Ag2CdSnSTe3 (Cm, no. 8), ordering with Cm symmetry, 50% of pairs unlike by HSE06 => energy per atom referenced to the Cm-ordered phase with 67% unlike pairs 0.783 meV atom⁻¹
cyclohexasulfur (S), (0001)-plane biaxial strain: +1.5% by r2SCAN (remark: doubtful) => electron effective mass m* 1.32 m₀